{"formula": "NbW2Si6", "sg": "I4/mmm", "xc": "PET-OMat-S (machine-learned potential)", "modulus of rigidity (Hill average) [GPa]": 146.3, "Hill Young's modulus EH [GPa]": 351.5, "c11 [GPa]": 326.4, "c12 [GPa]": 151.3, "c13 [GPa]": 95.10, "c33 [GPa]": 434.1}